First-principles data

r²SCAN+U run on triclinic Fe5F14 in No. 2 finished: volume per atom = 12.6 Å3/atom
r²SCAN run on Ag6V2F9 in C2/c finished: volume per atom = 14.1 Å3/atom
PBE run on tetragonal Pd5Pt2Pb in No. 123 finished: heat of formation = -0.12 eV/atom
PBE run on U4Tc7Ge6 in Im-3m finished: heat of formation = -0.44 eV/atom
r²SCAN+U run on Ruddlesden-Popper Sr2CoO4 finished: heat of formation = -2.27 eV/atom
r²SCAN linear response, Monte Carlo run on orthorhombic CuMgO2 in No. 51 finished: Néel point calculated by the linear-response method = 241 K
r²SCAN+U run on Mg5CoO6 in C2/m finished: largest atomic magnetic moment = 2.61 Bohr magnetons, net magnetization = 0.00 T, energy change from FM to the most stable non-FM ordering = -1 meV per magnetic atom
r²SCAN run on orthorhombic BaCaAl4O8 in No. 44 finished: ρ = 3.73 g/cm³, E_compound − E_competing phases = -10 meV/atom, crystal binding energy relative to isolated atoms = 6.28 eV/atom
r²SCAN run on triclinic Cs10Cu9Cl20 in No. 2 (remark: the magnetic order is undecided) finished: total magnetic moment per atom = 0.03 Bohr magnetons per atom
r²SCAN+U run on orthorhombic Sr4Fe2Ga2O11 in No. 69 finished: volume per atom = 12.2 Å3/atom
r²SCAN+rVV10 run on monoclinic Ba(N3)Cl in No. 11 finished: total magnetic moment per atom = 0.00 Bohr magnetons per atom
r²SCAN run on cubic Ti6Al2CO in No. 225 finished: volume per atom = 14.2 Å3/atom
PBE run on tetragonal MnFeIrPt in No. 99 finished: largest atomic magnetic moment = 3.27 Bohr magnetons, net magnetization = 0.00 T, absolute spin polarisation at the Fermi level = 0.0 %, energy change from FM to the most stable non-FM ordering = -210 meV per magnetic atom
r²SCAN+rVV10 run on OsBi4Br2 in C2/m finished: ρ = 8.84 g/cm³, E_compound − E_competing phases = 86 meV/atom, crystal binding energy relative to isolated atoms = 3.33 eV/atom
r²SCAN run on orthorhombic CuSiAsSe in No. 31 finished: total magnetic moment per atom = 0.00 Bohr magnetons per atom
PBE run on tetragonal TlSrF4 in No. 123 finished: heat of formation = -2.79 eV/atom